Calculated properties

formula  symmetry  method  result
Cs₂NaPu₃O₁₂  R-3m, no. 166  r2SCAN  net magnetization 0.036 T
V₂Ru₃Ga  P4/mmm, no. 123  r2SCAN  net magnetization 0.10 T; P(E_F) 45 %
CoNi₃Pt  P2₁/m, no. 11  r2SCAN  net magnetization 0.93 T; P(E_F) -76 %
Co₂CrGe Heusler alloy  -  r2SCAN  net magnetization 1.01 T; P(E_F) 98 %
Ba₃CrPu₂O₉  P-3m1, no. 164  r2SCAN  net magnetization 0.21 T
FeNi₄Pt₄  I4/mmm, no. 139  r2SCAN  net magnetization 0.81 T; P(E_F) -48 %
Co3Ga  Pmmn  r2SCAN  net magnetization 1.25 T; P(E_F) -56 %
ZrMn₃Ni₁₂  P4/mmm, no. 123  r2SCAN  net magnetization 1.03 T; P(E_F) -23 %
Ni₂Mn₃Cr(PO₄)₆  P1, no. 1  r²SCAN+U  net magnetization 0.028 T
K₂Cu₃FeF₁₂  P1, no. 1  r²SCAN+U  net magnetization 0.13 T
Rb₂CoPu₃O₁₂  R-3m, no. 166  r2SCAN  net magnetization 0.12 T
GdNi₂Ir₃  P6/mmm, no. 191  r2SCAN  net magnetization 0.85 T; P(E_F) 1 %